First-principles data

We ran r²SCAN+rVV10 on monoclinic Ba6Bi2AsSe [P21/c, No. 14] and found that its electronic density of states N(EF) with SO coupling is 0.35 per eV per atom.